r2SCAN predicts that SrCaZr2O6 in P4/mmm has a mass density of 4.778 g/cc, a mean nearest-neighbour distance of 2.237 Å, a lattice parameter along the a axis of 5.845 Å, a c lattice constant of 4.132 Å and a mean distance between the zirconium site and the 6 closest atoms of 2.066 Å.
r2SCAN gives Ti4Ga3Al in Pmm2 a mass density of 5.553 g/cc, a mean nearest-neighbour distance of 2.601 Å, a lattice parameter along the a axis of 3.097 Å, a cell length b of 4.014 Å, a c lattice constant of 10.29 Å and a mean distance between the titanium site and the 7 closest atoms of 2.758 Å.